DFT results

crystal  symmetry  case  theory  remark  result  expt.
PbB4O7  Pmn21, No. 31  silicon incorporated on the boron sublattice, Wyckoff position 4b at (0.12, 0.67, 0.49)  DD-RSH-CAM  further charges may be stable  transition level above valence band (+1/0) 6.44 eV; transition level below conduction band (+1/0) 0.43 eV  -
ZnGa2SiAs4  I-42m, No. 121  antisite silicon on the gallium sublattice  HSE06  -  transition level above valence band (+1/0) 1.68 eV; transition level below conduction band (+1/0) 0.00 eV  -
SrSn2Cl6·5H2O  C2/c, No. 15  indium incorporated on the tin sublattice  DD-RSH-CAM  -  transition level above valence band (+1/-1) 3.10 eV; transition level below conduction band (+1/-1) 3.05 eV  -
Sr(SCN)2  C2/c, No. 15  silicon incorporated on the nitrogen sublattice  HSE06  -  transition level above valence band (+3/+2) 0.72 eV; transition level below conduction band (+3/+2) 4.29 eV; transition level above valence band (0/-1) 2.68 eV; transition level below conduction band (0/-1) 2.33 eV  -
α-Al2O3  R-3c  N on O's site next to Zn on Al's site  r2SCAN  -  transition level above valence band (+2/0) 0.58 eV; transition level above valence band (0/-1) 1.38 eV; transition level above valence band (-1/-2) 3.09 eV  -
Li5AlO4  Pbca  Li on Al's site  r2SCAN with HSE06 band edges  further charges may be stable  transition level above valence band (-1/-2) 3.42 eV; transition level below conduction band (-1/-2) 3.21 eV  -
BaP3  C2/m, No. 12  silicon incorporated on the phosphorus sublattice, 4i site at (0.41, 0, 0.02)  HSE06  further charges may be stable  transition level above valence band (+1/-1) 0.61 eV; transition level below conduction band (+1/-1) 0.56 eV  -
ZrO2  P42/nmc, No. 137  platinum in an interstitial position  HSE06  further charges may be stable  transition level above valence band (+5/+4) 1.12 eV; transition level below conduction band (+5/+4) 4.59 eV; transition level above valence band (+4/+2) 2.52 eV; transition level below conduction band (+4/+2) 3.20 eV; transition level above valence band (+2/0) 3.48 eV; transition level below conduction band (+2/0) 2.24 eV  -
m-HfO2  -  lithium in an interstitial position next to titanium incorporated on the hafnium sublattice  PBE0  -  transition level above valence band (+2/+1) 0.63 eV; transition level above valence band (+1/0) 3.73 eV; transition level above valence band (0/-1) 5.29 eV  -
open-framework Si (Si24)  -  substitutional aluminum impurity, 8f (0, 0.43, 0.16)  DD-RSH-CAM  -  transition level above valence band (0/-1) 0.03 eV; transition level below conduction band (0/-1) 0.97 eV  Si (Fd-3m): defect level above the valence band = 67 meV (single crystal, for Al, shallow acceptor)
β-Si3N4  -  antisite silicon on the nitrogen sublattice next to boron incorporated on the silicon sublattice  HSE06  B_Si–Si_N can rearrange into a lower defect  transition level above valence band (+2/+1) 1.52 eV; transition level below conduction band (+2/+1) 4.26 eV  -
La3ZnAlS7  P63, No. 173  fluorine incorporated on the sulfur sublattice, multiplicity 6, Wyckoff letter c, fractional position 0.1, 0.58, 0.27  HSE06  further charges may be stable  transition level above valence band (+1/-1) 2.79 eV; transition level below conduction band (+1/-1) 0.52 eV  -
Ba2MgGa2P4  C2/m, No. 12  iron incorporated on the magnesium sublattice  r2SCAN with HSE06 band edges  -  transition level above valence band (+3/+2) 0.29 eV; transition level below conduction band (+3/+2) 0.62 eV; transition level above valence band (+2/0) 0.53 eV; transition level below conduction band (+2/0) 0.38 eV  -
Ba2MgBiSb  Cmc21, No. 36  carbon incorporated on the antimony sublattice  HSE06  -  transition level above valence band (+1/0) 0.25 eV; transition level below conduction band (+1/0) 0.94 eV; transition level above valence band (0/-1) 0.71 eV; transition level below conduction band (0/-1) 0.49 eV  -
AgSnO(AsO4)  C2/c, No. 15  aluminum incorporated on the tin sublattice  r2SCAN with HSE06 band edges  further charges may be stable  transition level above valence band (0/-1) 1.27 eV; transition level below conduction band (0/-1) 1.03 eV  -
Ba2ZnBi2  Ibam  O on Bi's site  r2SCAN+rVV10 with HSE06 band edges  -  transition level above valence band (+1/-1) 0.22 eV; transition level below conduction band (+1/-1) 0.33 eV  -
Na2HfSi2O7  P-1, No. 2  aluminum incorporated on the hafnium sublattice  HSE06  further charges may be stable  transition level above valence band (0/-1) 1.06 eV; transition level below conduction band (0/-1) 5.42 eV  -
RbAgSe4  P212121, No. 19  selenium vacancy, site 4a: 0.13 0.68 0.62  r2SCAN+rVV10 with HSE06 band edges  further charges may be stable  transition level above valence band (0/-1) 1.48 eV; transition level below conduction band (0/-1) 0.47 eV; transition level above valence band (-1/-2) 1.67 eV; transition level below conduction band (-1/-2) 0.28 eV  -
Y4Al2O9  P21/c, No. 14  yttrium interstitial  HSE06  further charges may be stable  transition level above valence band (0/-1) 5.36 eV; transition level below conduction band (0/-1) 0.67 eV; transition level above valence band (-1/-3) 5.69 eV; transition level below conduction band (-1/-3) 0.35 eV  -
cubic HfV2O7  Pa-3, No. 205  hafnium vacancy  r2SCAN with HSE06 band edges  -  transition level above valence band (+1/0) 1.44 eV; transition level below conduction band (+1/0) 2.71 eV; transition level above valence band (0/-1) 1.73 eV; transition level below conduction band (0/-1) 2.42 eV  -
BaP10  Cmc21, No. 36  oxygen incorporated on the phosphorus sublattice, site 4a: 0 0.19 0.58  HSE06  -  transition level above valence band (+1/-1) 1.12 eV; transition level below conduction band (+1/-1) 0.82 eV  -
AgMg2GaS4  I-42m, No. 121  gallium vacancy  r2SCAN with HSE06 band edges  further charges may be stable  transition level above valence band (0/-1) 1.56 eV; transition level below conduction band (0/-1) 1.70 eV; transition level above valence band (-2/-3) 2.55 eV; transition level below conduction band (-2/-3) 0.72 eV  -
KMgP3O9  P-6c2, No. 188  antisite potassium on the magnesium sublattice  r2SCAN with HSE06 band edges  further charges may be stable  transition level above valence band (0/-1) 1.71 eV; transition level below conduction band (0/-1) 5.31 eV  -
wurtzite-derived Zn3WN4  -  antisite tungsten on the zinc sublattice, Wyckoff position 4b at (0.25, 0.33, 0.5)  r2SCAN with HSE06 band edges  -  transition level above valence band (+4/+3) 1.08 eV; transition level below conduction band (+4/+3) 2.76 eV; transition level above valence band (+3/+2) 1.60 eV; transition level below conduction band (+3/+2) 2.25 eV; transition level above valence band (+2/+1) 2.22 eV; transition level below conduction band (+2/+1) 1.63 eV  -
Ba2OSe  Pmn21, No. 31  hydrogen in an interstitial position  DD-RSH-CAM  -  transition level above valence band (+1/-1) 2.80 eV; transition level below conduction band (+1/-1) 0.84 eV  -
InGaZnO4  P2/m, No. 10  nitrogen incorporated on the oxygen sublattice next to magnesium incorporated on the zinc sublattice, atomically ordered alloy  HSE06  -  transition level above valence band (0/-1) 2.04 eV; transition level below conduction band (0/-1) 0.94 eV  -
Ba2AgSi3  Fddd, No. 70  hydrogen in an interstitial position  HSE06  -  transition level above valence band (+1/0) 0.16 eV; transition level below conduction band (+1/0) 0.01 eV  -
Ba2InGaO5  Imma  K on Ba's site  r2SCAN with HSE06 band edges  further charges may be stable  transition level above valence band (0/-1) 0.32 eV; transition level below conduction band (0/-1) 2.59 eV  -
Sr3GaN3  P63/m, No. 176  antisite gallium on the strontium sublattice  DD-RSH-CAM  further charges may be stable  transition level above valence band (+1/0) 1.72 eV; transition level below conduction band (+1/0) 0.02 eV  -
β-Ga2O3  C2/m  N on O's site next to interstitial Ga  HSE06  N_O–Ga_i(+4) may not be converged  transition level above valence band (+4/+2) 0.64 eV; transition level below conduction band (+4/+2) 3.55 eV  -
orthorhombic BaCO3  Pnma, No. 62  copper in an interstitial position  r2SCAN with HSE06 band edges  -  transition level above valence band (+2/+1) 1.03 eV; transition level below conduction band (+2/+1) 5.24 eV; transition level above valence band (+1/-1) 4.58 eV; transition level below conduction band (+1/-1) 1.70 eV  -
Cs3LiTi7O16  P1, No. 1  hydrogen in an interstitial position  r2SCAN with HSE06 band edges  -  transition level above valence band (+1/0) 3.75 eV; transition level below conduction band (+1/0) 0.81 eV  -